Simulation summary

Compound & Case & Functional & Remark & net Sc loading per cycle at T = 100 °C [atoms/nm²] & net Sc loading per cycle at T = 200 °C [atoms/nm²] & net Sc loading per cycle at T = 300 °C [atoms/nm²] \\
\hline
thermal ALD of ScSi on Sc/Si-terminated ScSi(010) (axes c < a < b) from ScCp2Cl, then SiCl4, then H2 & doses: 10 Pa for 2 s then 100 Pa for 10 s then 100 Pa for 10 s, with 5 s purges & a mean-field microkinetic model on rev-vdW-DF2 (worse than guessing on published processes) & this model missed its lab check; the model has no silicide that is richer in Si; the model has no sink for the precursor's carbon, so any that stays limits growth; some by-products' volatility is assumed; saturation is unsure, as dense layers rebuild the surface; no growth of ScSi, with solid ScCl3 favoured; that may be false, as this functional puts deposition too far uphill & 0.00 & 0.00 & 0.00 \\